r2SCAN+rVV10 gives wurtzite GaN with Zn on 8.33% of the cation sites and Hf on 8.33% of the cation sites ((0001) film at +2% biaxial strain, one quasi-random Ga40Zn4Hf4N48 cell) (remark: not checked against measurements) a c-axis longitudinal speed of sound under open-circuit conditions of 7.05 km s⁻¹. r2SCAN gives wz-GaN with a cation-site Cr concentration of 8.33% (stress-free, one quasi-random Ga44Cr4N48 cell) (remark: not checked against measurements; the gap is narrow, which makes responses unsure) a c-axis longitudinal speed of sound under open-circuit conditions of 7.97 km s⁻¹. HSE06 gives wurtzite Zn₀.₆₇Mg₀.₃₃O doped with Na on 8.33% of cation sites and charge-compensated by vacancies on 4.17% of the O sites (stress-free, one quasi-random Zn28Mg16Na4O46 cell) (remark: not checked against measurements) a c-axis longitudinal speed of sound under open-circuit conditions of 6.49 km s⁻¹. PBEsol gives wurtzite ZnO doped with Na on 8.33% of cation sites and charge-compensated by vacancies on 4.17% of the O sites (stress-free, one quasi-random Zn44Na4O46 cell) (remark: not checked against measurements; the gap is narrow, which makes responses unsure) a c-axis longitudinal speed of sound under open-circuit conditions of 5.92 km s⁻¹. HSE06 gives wz-ZnO with a cation-site Co concentration of 33.3% (stress-free, one quasi-random Zn32Co16O48 cell) (remark: not checked against measurements; an electronic state is unsure) a c-axis longitudinal speed of sound under open-circuit conditions of 6.43 km s⁻¹.